First-principles data

Measurements on BiFeO3 (R3c) find a highest zone-centre phonon of 598.84 cm⁻¹ (R3c, E mode, highest Raman-active mode). We ran DFT (r2SCAN) on rhombohedral bismuth ferrite (R3c) (remark: without LO-TO splitting) and found that its highest-frequency Γ mode without LO–TO splitting is 630 cm-1.